DFT results

| Compound | Symmetry | System | Theory | Remark | Result |
|---|---|---|---|---|---|
| AlInCu2Se4(11-20) surface | #164 | 3.9 Å film | DFT-PBE | - | average nearest-neighbour interatomic distance 2.378 Å; film thickness (nucleus to nucleus) 2.817 Å; minimum nearest-neighbour distance 2.309 Å |
| Sn2CuAu(10-10) surface | #164 | 11.2 Å film | DFT-PBE | - | average nearest-neighbour interatomic distance 2.693 Å; film thickness (nucleus to nucleus) 9.563 Å; minimum nearest-neighbour distance 2.667 Å |
| ordered GaSe0.5S0.5(100) surface | #31 | 7.5 Å film | DFT-PBEsol | - | average nearest-neighbour interatomic distance 2.348 Å; film thickness (nucleus to nucleus) 6.370 Å; minimum nearest-neighbour distance 2.230 Å |
| Ge2P2Te | #164 | 2D sheet, 1 layer | PBE+D3(BJ) | - | average nearest-neighbour interatomic distance 2.430 Å; thickness t measured between outermost atomic centres 7.702 Å; a-axis length 3.611 Å |
| Zn2PI(11-20) surface | #156 | 8.1 Å film | DFT-PBEsol | - | average nearest-neighbour interatomic distance 2.364 Å; film thickness (nucleus to nucleus) 6.619 Å; minimum nearest-neighbour distance 2.226 Å |
| ordered Mg0.5Cd0.5S(11-20) surface | #166 | 7.6 Å film | DFT (r2SCAN) | - | average nearest-neighbour interatomic distance 2.483 Å; film thickness (nucleus to nucleus) 5.855 Å; minimum nearest-neighbour distance 2.420 Å |
| ordered W0.6Mo0.4(010) surface | #69 | 9.0 Å film | DFT-PBE | - | average nearest-neighbour interatomic distance 2.688 Å; film thickness (nucleus to nucleus) 6.609 Å; minimum nearest-neighbour distance 2.684 Å |
| iron diantimonide(001) surface | #58 | 6.2 Å film | DFT-PBEsol | doubtful | average nearest-neighbour interatomic distance 2.439 Å; film thickness (nucleus to nucleus) 4.517 Å; minimum nearest-neighbour distance 2.417 Å |
| GaAlP2 | R3m | (11-20) surface, 3.9 Å film | DFT-PBEsol | - | average nearest-neighbour interatomic distance 2.286 Å; film thickness (nucleus to nucleus) 2.348 Å; minimum nearest-neighbour distance 2.279 Å |
| TaMoN2 | P63/mmc | (11-20) surface, 7.3 Å film | DFT-PBE | - | average nearest-neighbour interatomic distance 2.106 Å; film thickness (nucleus to nucleus) 5.737 Å; minimum nearest-neighbour distance 2.046 Å |
| fcc titanium(111) surface | - | 19.0 Å film | DFT-PBE | - | average nearest-neighbour interatomic distance 2.839 Å; film thickness (nucleus to nucleus) 16.36 Å; minimum nearest-neighbour distance 2.776 Å |
| famatinite-type Cu3SbSe4(100) surface | - | 14.3 Å film | DFT-PBE | - | average nearest-neighbour interatomic distance 2.416 Å; film thickness (nucleus to nucleus) 14.07 Å; minimum nearest-neighbour distance 2.330 Å |
| ω-Zr | P6/mmm | (0001) surface, 8.3 Å film | DFT (r2SCAN) | - | average nearest-neighbour interatomic distance 2.983 Å; film thickness (nucleus to nucleus) 5.946 Å; minimum nearest-neighbour distance 2.909 Å |
| NbWS2Se2 | Cm | sheet, 3 layers | PBE+D3(BJ) | - | average nearest-neighbour interatomic distance 2.462 Å; thickness t measured between outermost atomic centres 15.38 Å; average layer-to-layer distance 6.044 Å |
| CuNi2Ir(110) surface | #47 | 4.2 Å film | DFT-PBEsol | - | average nearest-neighbour interatomic distance 2.490 Å; film thickness (nucleus to nucleus) 2.170 Å; minimum nearest-neighbour distance 2.470 Å |
| AgCo(11-20) surface | #187 | 4.1 Å film | DFT-PBE | - | average nearest-neighbour interatomic distance 2.477 Å; film thickness (nucleus to nucleus) 2.954 Å; minimum nearest-neighbour distance 2.107 Å |